DFT results

- (211)-oriented RaSnAs2 surface (I4/mcm): r2SCAN+rVV10 surface energy σ 0.6 J/m²
- Ti2FePd (Fm-3m), (111) surface: r2SCAN meta-GGA surface energy σ 2.0 J/m²